DFT results

HSE06 (relaxed in HSE06) run on N on O's site in amorphous InGaZnO4 of low density (5.24 g/cm³), at an O site originally bonded to Ga at 1.83 Å, Zn at 1.98 Å, In at 2.05 Å (remark: a learned potential made the glass; not checked against measurements, and a related check on crystals missed; one site in one model) finished: reaction energy ΔE for V_O (charge 0) + ½N2 → filled site (charge -1) with E_F at the conduction band minimum (negative if favourable) = 0.68 eV
r²SCAN run on amorphous In-Ga-O with In:Ga = 1:5, Ga atom (bonded to 4 O; 3.88 Å from the defect) at an O vacancy (charge 0; the missing O was bonded to 3 Ga; nearest metals Ga at 1.5 Å, Ga at 1.6 Å, Ga at 2.2 Å, Ga at 3.5 Å and Ga at 3.9 Å) (remark: such values missed their lab check; a learned potential made the glass) finished: nuclear quadrupole coupling constant C_Q of ⁷¹Ga = 15.7 MHz, EFG tensor asymmetry = 0.83
CCSD(T)//ωB97X-D3(BJ) run on gaseous SiH2(CF3), name: dihydrido(trifluoromethyl)silicon finished: EA (adiabatic) = 2.24 eV
HSE06 on r2SCAN geometries run on amorphous In-Zn-O with In:Zn = 1:2, O atom (neighbours In at 2.04 Å (which has 4 O), Zn at 2.05 Å (5 O), Zn at 2.06 Å (4 O), In at 2.20 Å (4 O); 2.32 Å from the defect) at an O vacancy holding one H (charge +1; as H on metal; the missing O was bonded to 4 In; nearest metals In at 1.9 Å, In at 2.2 Å, In at 2.5 Å, Zn at 2.9 Å and In at 2.9 Å) (remark: such values missed their lab check; a learned potential made the glass) finished: C_Q (e²qQ/h) of ¹⁷O = 4.24 MHz, EFG tensor asymmetry = 0.27
DD-PBE0 on HSE06 geometries run on monoclinic HfO2 (P21/c), Ti on Hf's site, charge -2, spin 1, about C1 symmetry, nucleus: O with 2 Hf at 1.97 to 2.04 Å and 1 Ti at 2.14 Å, 2.14 Å from the atom with the most spin finished: isotropic hyperfine interaction with the oxygen-17 nucleus = 3.09 MHz, anisotropic part b of the ¹⁷O hyperfine interaction (A∥ = a_iso + 2b) = -0.53 MHz, ¹⁷O quadrupole coupling constant = 0.51 MHz, spin density integrated over the atom's Voronoi cell = 0.043 electrons
HSE06 ΔSCF on r2SCAN geometries run on amorphous InGaZnO_x (In/Ga/Zn molar ratio 2/1/1), Ga atom (neighbours O at 1.88, 1.92, 1.97 and 1.98 Å; H at 1.78 Å; nearest metal Zn at 3.04 Å; 1.78 Å from the defect) at interstitial H (charge -1; as H on metal; nearest metals Ga at 1.8 Å, In at 2.0 Å, Zn at 2.5 Å, In at 3.1 Å and Ga at 3.2 Å) (remark: not checked against measurements; a learned potential made the glass; usually not the lowest form at this charge; without the cell's charged background, about 0.2 eV higher per unit of positive charge) finished: ΔE_B(Ga 2p) with respect to the pristine-film Ga average = 0.02 eV
r2SCAN-D4//ωB97X-D3(BJ) run on the reactant complex of the gas-phase reaction MoO2Br2 + HOSiH2OSiH2OH → MoO(OSiH2OSiH2OH)(OH)Br2, singlet; second reactant: a molecular model of a pair of neighbouring silanols; surface modeled: silica (remark: not checked against measurements) finished: ΔH_298 with respect to the isolated reactants = -41.6 kJ mol⁻¹
scalar-relativistic LDA run on single gas-phase pair of neutral Nb and Lu atoms, state: lowest found, energy reference: free atoms (remark: not checked against measurements) finished: interaction energy at a separation of 0.35 Å = 9770.4 eV, interaction energy at a separation of 0.4 Å = 6687.3 eV, interaction energy at a separation of 0.45 Å = 4698.1 eV, interaction energy at a separation of 0.5 Å = 3321.1 eV, interaction energy at a separation of 0.6 Å = 1724.8 eV, interaction energy at a separation of 0.7 Å = 971.0 eV